Computed values

formula & space group & method & reflectance at 589 nm [%] & refractive index at 589 nm & extinction coefficient at 589 nm & refractive index at 193 nm & extinction coefficient at 193 nm \\
\hline
tetragonal MgSc$_4$Co$_5$ & P4/mmm, #123 & DFT-PBEsol & 43.96 & 2.908 & 2.342 & 0.831 & 2.075 \\